First-principles data

GGA-PBEsol run on Ga2Al2Te3Se3 (P1) finished: formation energy = -0.48 eV per atom
r²SCAN run on Y4AsP2Se (P2/m, #10), Te atom occupying a Se lattice site (TeSe), 1 in every 4 substituted finished: a-axis lattice constant = 7.046 Å, length of lattice vector b = 4.064 Å, lattice parameter c = 7.071 Å, average bond length at the dopant site (6 nearest neighbors) = 3.022 Å, relative change in mean atomic volume = 1.337 %
HISS run on Cd2Zn5Te7 (R3m) finished: calculated widest gap in the density of states around EF = 2.143 eV, calculated energy gap between occupied and unoccupied states = 2.143 eV
GGA-PBEsol run on La2Pd2Sn (P4/mbm, #127) finished: cell volume per atom = 23.8 A^3/atom
DFT-LDA run on W3Mo2S5Se5 (Cm, #8), neutral antisite S on the Se sublattice (SSe) (site 2 of 5), 30-atom cell, chemical potentials of the pure elements (remark: doubtful: it includes the strain energy of another functional's geometry) finished: formation enthalpy = -0.47 eV
SCAN run on HfZrS2Se2, Bi atom occupying a Zr lattice site (BiZr) in a sheet, Bi doping level: 25% finished: work function Φ = 6.53 eV
r²SCAN+SOC run on Ba2Ag3GaSn4 (P-4m2, #115) finished: DOS near EF (about ±0.4 eV) = 0.384 states/eV per atom
r²SCAN run on SrYBS4 (P2_1/m, #11), neutral S monovacancy (VS) (site 2 of 3), supercell of 28 atoms finished: average outward relaxation of the first-neighbor shell around the defect = -0.095 Å, largest displacement magnitude among host-lattice atoms = 0.246 Å